- orthorhombic InTlTeSe (Ima2, orthorhombic): PBEsol formation enthalpy -0.40 eV/atom
- rhombohedral NiHfO3 (R3c, rhombohedral): r2SCAN calculated direct band gap 2.804 eV
- ScSbSe2Te, sheet: LDA calculated direct band gap 0.682 eV
- hexagonal manganese selenide (P6_3/mmc, hexagonal): LDA (remark: not the ground state) magnetization M 1.48 Bohr magnetons per atom
- BiSbSe3 (Cm), at 1.5 GPa: PBE+D3(BJ) volume 25.6 Å^3/atom
- CuGaSSe (P3m1), -1.5% uniaxial strain along [0001]: PBEsol average transverse strain 0.472 %
- orthorhombic In4GaSb3As2 (Imm2, orthorhombic): PBE formation enthalpy -0.18 eV/atom
- orthorhombic Cu4In3Sn (Pmm2, orthorhombic), +1% uniaxial strain along [100]: PBE calculated VBM–CBM gap 0.00 eV
- monoclinic In2Ga2As3Sb (Pm, monoclinic): SevenNet-0 (machine-learned potential) formation enthalpy -0.23 eV/atom
- orthorhombic Fe4Ni (Fmmm, orthorhombic), +1% biaxial strain in the (001) plane: PET-OMat-S (machine-learned potential) energy difference ΔE with respect to the unstrained lattice 1.954 meV atom⁻¹, mean biaxial stress (tension positive) 2.689 GPa
- orthorhombic ScHf2Nb (Pmm2, orthorhombic), -1% biaxial strain in the (001) plane: PBEsol electronic density of states near the Fermi level (within about 0.2 eV) 0.961 states/eV per atom, Fermi velocity averaged over the Fermi surface 2.861 10⁵ m/s, energy difference ΔE with respect to the unstrained lattice 2.454 meV atom⁻¹, mean biaxial stress (tension positive) -1.777 GPa
- tetragonal TlSbGe2N4 (I-4, tetragonal): vdW-DF2 electronic density of states near the Fermi level (within about 0.2 eV) 0.506 states/eV per atom